DFT results

According to PBEsol, Ga4AlN5 (I-4m2, No. 119) has a V/N of 11 Å³/atom.

According to PBEsol, Zn3Ag (P-6m2, No. 187) (on the lattice of Au3Ag) has a ħω_p (directional average) of 8.648 eV, a ħω_p,ab of 8.469 eV, an ω_p ∥ c of 8.996 eV, a ρ × λ (directional average) of 8.892 10⁻¹⁶ Ω m², an in-plane ρ_0 × λ (⊥ c) of 8.934 10⁻¹⁶ Ω m² and a ρλ figure of merit for c-axis transport of 8.810 10⁻¹⁶ Ω m².

According to PET-MAD-S 1.6 (machine-learned potential), Sc5In3N8 (R-3m, No. 166) has a C44 of 102.5 GPa, a Hill-averaged Poisson ratio of 0.233, an isotropic aggregate V_P of 7.738 km/s, a S-wave velocity of the polycrystalline material of 4.564 km/s and a θ_D from the mean sound velocity of 662.3 K.

According to PET-OMAD-S (machine-learned potential), In2Ga2PAs3 (R3m, No. 160) (at 1 GPa) has a V/N of 24 Å³/atom.

At the r2SCAN+rVV10 level, SnTe2 (I4/mmm) shows a DOS near E_F (about ±0.2 eV) of 0.552 states/eV per atom.

According to AM05, Zr6Cr3Ir2Au (Cmmm, No. 65) (remark: doubtful: it includes the strain energy of another functional's geometry) has a formation energy of -0.3 eV per atom.

According to PET-OMat-S (machine-learned potential), L12 Ni3Ge (+1.6% uniaxial strain along [111]) has a wavenumber of the lowest-lying optical phonon at the Brillouin zone centre (negative if imaginary) of 154.8 cm-1.

According to TPSS, SrSn2Te3 (P-3m1) (on the lattice of CaSn2Te3) has a theoretical minimum direct band gap of 0.668 eV.